DFT (PBEsol) run on Sr2CaRuO6 (space group Fm-3m) (remark: not the ground state) finished: formation energy = -2.21 eV per atom
r²SCAN+D3(BJ) run on Ga3AlBAs5 (space group Cm) finished: formation energy = -0.32 eV per atom
r2SCAN meta-GGA run on CdSn4Te5 (space group I4/mmm) finished: formation energy = -0.29 eV per atom
MACE-MPA-0 (machine-learned potential) run on ordered Ba3Al0.5In1.5O6 (space group Amm2) finished: formation energy = -2.42 eV per atom